Meep, on r2SCAN gives Hf3 N4 Y1 in No. 194 a polarization extinction ratio (PER) of the wire grid at 365 nm of 5.1 dB and a transmission of the wire grid at 365 nm of 67 %.

Meep, on r2SCAN gives Hg1 Ni1 Tm4 in No. 216 (gap: HSE06, wavelength: 365, period: 40, width: 12, height: 150) a polarization extinction ratio (PER) of the wire grid at 365 nm of 25.1 dB and a transmission of the wire grid at 365 nm of 78 %.

Meep, on r2SCAN gives Fe1 Pt1 Zr4 in No. 97 a polarization extinction ratio (PER) of the wire grid at 365 nm of 26.0 dB and a transmission of the wire grid at 365 nm of 66 %.

Meep, on r2SCAN predicts that As4 Pr5 S1 in No. 87 has a polarization extinction ratio (PER) of the wire grid at 365 nm of 22.3 dB and a transmission of the wire grid at 365 nm of 68 %.

Meep, on r2SCAN predicts that C2 Sc2 Ta1 in No. 164 has a polarization extinction ratio (PER) of the wire grid at 365 nm of 22.3 dB and a transmission of the wire grid at 365 nm of 67 %.

Meep, on r2SCAN predicts that Nb1 Se5 in No. 63 has a polarization extinction ratio (PER) of the wire grid at 365 nm of 21.0 dB and a transmission of the wire grid at 365 nm of 69 %.

Meep, on r2SCAN predicts that PrCu4Al in Cmmm has a polarization extinction ratio (PER) of the wire grid at 365 nm of 20.6 dB and a transmission of the wire grid at 365 nm of 65 %.

Meep, on r2SCAN predicts that C4 N3 Zr8 in No. 12 has a polarization extinction ratio (PER) of the wire grid at 365 nm of 19.2 dB and a transmission of the wire grid at 365 nm of 67 %.

Meep, on r2SCAN gives Nb1 O12 Sb6 in No. 148 a polarization extinction ratio (PER) of the wire grid at 365 nm of 3.3 dB and a transmission of the wire grid at 365 nm of 90 %.

Meep, on r2SCAN predicts that Ba6 Bi6 O17 in No. 71 has a polarization extinction ratio (PER) of the wire grid at 365 nm of 5.5 dB and a transmission of the wire grid at 365 nm of 76 %.

Meep, on r2SCAN+rVV10 gives Co1 Sc4 Te1 in No. 62 (gap: HSE06, wavelength: 365, period: 100, width: 30, height: 150) a polarization extinction ratio (PER) of the wire grid at 365 nm of 25.0 dB and a transmission of the wire grid at 365 nm of 65 %.

Meep, on r2SCAN predicts that C2 S1 Sc4 in No. 63 has a polarization extinction ratio (PER) of the wire grid at 365 nm of 21.5 dB and a transmission of the wire grid at 365 nm of 67 %.

Meep, on r2SCAN predicts that Ge1 Te2 in No. 166 has a polarization extinction ratio (PER) of the wire grid at 365 nm of 31.7 dB and a transmission of the wire grid at 365 nm of 65 %.

Meep, on r2SCAN gives bcc Nb a polarization extinction ratio (PER) of the wire grid at 365 nm of 32.9 dB and a transmission of the wire grid at 365 nm of 66 %.

Meep, on r2SCAN gives MgNi4Pt in F-43m a polarization extinction ratio (PER) of the wire grid at 365 nm of 27.3 dB and a transmission of the wire grid at 365 nm of 69 %.

Meep, on r2SCAN predicts that N5 Ti4 in No. 87 has a polarization extinction ratio (PER) of the wire grid at 365 nm of 25.3 dB and a transmission of the wire grid at 365 nm of 66 %.

Meep, on r2SCAN predicts that As2 Cu3 Sr1 in No. 12 has a polarization extinction ratio (PER) of the wire grid at 365 nm of 24.9 dB and a transmission of the wire grid at 365 nm of 65 %.

Meep, on r2SCAN gives N4 Sc5 in No. 166 a polarization extinction ratio (PER) of the wire grid at 365 nm of 12.1 dB and a transmission of the wire grid at 365 nm of 76 %.

Meep, on r2SCAN with the gap of HSE06 predicts that B2 Fe1 in No. 62 has a polarization extinction ratio (PER) of the wire grid at 365 nm of 45.1 dB and a transmission of the wire grid at 365 nm of 61 %.

Meep, on r2SCAN gives ZrGe2 in Cmcm a polarization extinction ratio (PER) of the wire grid at 365 nm of 38.1 dB and a transmission of the wire grid at 365 nm of 64 %.

Meep, on r2SCAN+U with the gap of HSE06 predicts that NaZn3V4O12 in R-3 has a polarization extinction ratio (PER) of the wire grid at 365 nm of 7.5 dB and a transmission of the wire grid at 365 nm of 84 %.

Meep, on r2SCAN gives HfGa4C4 in P-3m1 a polarization extinction ratio (PER) of the wire grid at 365 nm of 15.3 dB and a transmission of the wire grid at 365 nm of 75 %.

Meep, on r2SCAN predicts that Al2 Hf1 in No. 227 has a polarization extinction ratio (PER) of the wire grid at 365 nm of 33.1 dB and a transmission of the wire grid at 365 nm of 66 %.

Meep, on r2SCAN+rVV10 with the gap of HSE06 gives Bi1 O1 S1 in No. 139 a polarization extinction ratio (PER) of the wire grid at 365 nm of 7.6 dB and a transmission of the wire grid at 365 nm of 83 %.